Calculated properties

InPd4Sr (F-43m) | r²SCAN | cell parameter a: 7.673 Å
Ba3As2P (P-62m), neutral Ba vacancy (site 1 of 2), 36-atom supercell, referenced to the pure elements | GGA-PBEsol | defect formation enthalpy ΔHf: 3.8 eV